DFT results

According to r2SCAN+rVV10, the reaction Si-C + HCl → Si-Cl + H-C of one molecule with one Si-C bond in organosilicate glass (SiCOH) with CH2 as a quarter of its bridges (modelled as Si32C16O48H32) (at one 1.87 Å bond picked for a low transition state, with the attacked Si bonded to 2 O and 2 C, and the leaving C to 2 H and 2 Si at angles of 109°, 110° and 111° to the bond, in the product) (remark: the glass is a bond-switching model) has a Bader charge of the attacked Si of 3.06 e, a Bader charge of the leaving C of -0.73 e, a Bader charge of the molecule's Cl of -0.78 e and a Bader charge of the transferred H of 0.05 e. According to r2SCAN+rVV10, the reaction Si-C + CH3OH → Si-OCH3 + H-C of one molecule with one Si-C bond in non-crystalline SiCN hydrogenated to 39 at.% H (cell formula Si36N22C28H54) (at one 1.92 Å bond picked for a low transition state, with the attacked Si bonded to 2 N and 2 C, and the leaving C to 1 H and 3 Si at angles of 93°, 102° and 146° to the bond, before the molecule comes) (remark: the glass is a bond-switching model) has a Bader charge of the attacked Si of 2.87 e and a Bader charge of the leaving C of -2.11 e. According to r2SCAN+rVV10, the reaction Si-CH3 + CH3OH → Si-OCH3 + CH4 of one molecule with one Si-CH3 bond in OSG (SiCOH) with two methyl groups per three Si atoms (modeled as Si27C18O45H54) (precursor complex at one representative site, r(Si–C) = 1.83 Å, first shell of attacked Si: 3 O + 1 C, of leaving C: 3 H + 1 Si, at 108°, 111° and 113° from the C–Si bond) (remark: the glass is a bond-switching model) has a Bader charge of the attacked Si of 3.15 e, a Bader charge of the leaving C of -0.74 e, a Bader charge of the molecule's O of -1.16 e and a Bader charge of the transferred H of 0.59 e. According to r2SCAN+rVV10, the reaction Si-O + NH3 → Si-NH2 + H-O of one molecule with one Si-O bond in amorphous SiOCN with 11% H (modelled as Si40O40N18C10H14) (at one 1.62 Å bond picked as typical, with the attacked Si bonded to 3 O and 1 N, and the leaving O to 2 Si at an angle of 120° to the bond, in the product) (remark: the glass is a bond-switching model; the attacked bond doesn't fully break) has a Bader charge of the attacked Si of 3.20 e, a Bader charge of the leaving O of -1.53 e, a Bader charge of the molecule's N of -1.58 e and a Bader charge of the transferred H of 0.67 e. At the r2SCAN+rVV10 level, the reaction Si-H + HF → Si-F + H2 of one molecule with one Si-H bond in hydrogenated a-SiC containing 42 atom % H (Si40C44H60 supercell) (at one 1.49 Å bond picked for a low transition state, with the attacked Si bonded to H at 1.49, C at 1.86, C at 1.90 and C at 1.92 Å, and the leaving H to 1 Si, with the molecule beside it, before it reacts) (remark: the glass is a bond-switching model) shows a Bader charge of the attacked Si of 2.73 e, a Bader charge of the leaving H of -0.68 e, a Bader charge of the molecule's F of -0.78 e and a Bader charge of the transferred H of 0.72 e. At the r2SCAN+rVV10 level, the reaction Si-H + HF → Si-F + H2 of one molecule with one Si-H bond in hydrogenated amorphous silicon (a-Si:H) containing 10% hydrogen (H12Si108 supercell) (at one 1.49 Å bond picked as typical, with the attacked Si bonded to 2 H and 2 Si, and the leaving H to 1 Si, with the molecule beside it, before it reacts) (remark: a learned potential made the glass) shows a Bader charge of the attacked Si of 1.34 e, a Bader charge of the leaving H of -0.62 e, a Bader charge of the molecule's F of -0.81 e and a Bader charge of the transferred H of 0.70 e. According to r2SCAN+rVV10, the reaction Si-OH + NH3 → Si-NH2 + H2O of one molecule with one Si-OH bond in amorphous SiO2 containing one OH for every six silicon atoms (simulated as Si36O75H6) (at one 1.62 Å bond picked for a low product, with the attacked Si bonded to 4 O, and the leaving O to 1 H and 1 Si at an angle of 114° to the bond, at the transition state) (remark: the glass is a bond-switching model; the highest of 2 saddles) has a Bader charge of the attacked Si of 3.23 e, a Bader charge of the leaving O of -1.42 e, a Bader charge of the molecule's N of -1.52 e and a Bader charge of the transferred H of 0.63 e. At the r2SCAN+rVV10 level, the reaction Si-O + HF → Si-F + H-O of one molecule with one Si-O bond in non-crystalline Si2N2O (at one 1.68 Å bond picked for a low product, with the attacked Si bonded to 3 O and 1 N, and the leaving O to 2 Si at an angle of 89° to the bond, in the product) (remark: a learned potential made the glass; other bonds change too; the molecule splits at another bond first) shows a Bader charge of the attacked Si of 3.22 e, a Bader charge of the leaving O of -1.51 e, a Bader charge of the molecule's F of -0.87 e and a Bader charge of the transferred H of 0.67 e.